PBEsol predicts that orthorhombic GaZr5 [Cmmm] has a lowest zone-centre optic mode frequency (negative when imaginary) of 88.66 cm-1. PET-OMat-S (machine-learned potential) predicts that ScPtCoIn [F-43m] has a lowest zone-centre optic mode frequency (negative when imaginary) of 120.8 cm-1. PBEsol predicts that orthorhombic NiPdSi2 [Pmm2] has a lowest zone-centre optic mode frequency (negative when imaginary) of 151.4 cm-1, a λ_e-ph of 0.322 and a mean free path of electrons at 300 K of 11.32 nm. LDA gives Pb2Se3 [R-3m] a lowest zone-centre optic mode frequency (negative when imaginary) of 45.77 cm-1. HSE06+D3 predicts that SO2 [P21] (at 3 GPa) has a lowest zone-centre optic mode frequency (negative when imaginary) of 69.77 cm-1. PBEsol gives monoclinic SbInSe2 [Cm] (remark: doubtful: it relaxed to a cell whose proportions differ from the given one's by over 8%) a lowest zone-centre optic mode frequency (negative when imaginary) of 56.45 cm-1. r2SCAN predicts that rhombohedral Al2Ga2BAs5 [R3m] (biaxially strained by +1% in the (10-10) plane) has a lowest zone-centre optic mode frequency (negative when imaginary) of 48.01 cm-1. rev-vdW-DF2 gives yuanjiangite (SnAu) a lowest zone-centre optic mode frequency (negative when imaginary) of 47.89 cm-1.